Calculated properties

Compound; System; Method; Remark; Surface reaction barrier starting from the adsorbed state [eV]
clean amorphous HfO2; "reaction [C6H5N]H* + Ru(EtCp)2 → [C6H5N]Ru(EtCp)* + EtCpH (Ru(EtCp)2 = bis(ethylcyclopentadienyl)ruthenium) at a full inhibitor layer of aniline (bound by aniline → C6H6N* + H*; 1.7 per nm²), simulation cell cross-section 1.19 nm²"; ωB97M-V//r2SCAN+rVV10; "not checked against measurements; crowded by its periodic images; one patch of a glass that a learned potential made"; 3.94